Simulation summary

## Sc4FeCo3 in I4/mmm, No. 139
PET-OMat-S (machine-learned potential) results
K0: 112 GPa

## ZrV3Mo2N6 in P3m1
MACE-MPA-0 (machine-learned potential) results
K0: 330 GPa